First-principles data

Within r2SCAN, Eu3AlVS7 in P63 is found to have a Eu 5d projected DOS at the Fermi level (states/eV per Eu atom) of 0.066, a Eu 4f projected DOS at the Fermi level (states/eV per Eu atom) of 2.93, an Al 3p projected DOS at the Fermi level (states/eV per Al atom) of 0.012, a V 3d projected DOS at the Fermi level (states/eV per V atom) of 1.19 and a S 3p projected DOS at the Fermi level (states/eV per S atom) of 0.23.